At the rev-vdW-DF2 level, a sheet of CdSnI3Br in Cm (2L) (remark: doubtful) shows an electron affinity of 4.36 eV. At the vdW-DF-cx level, ordered Sc0.5In0.5N (110) in P4/mmm (11.4 Å thick layer) shows an electron affinity of 3.87 eV.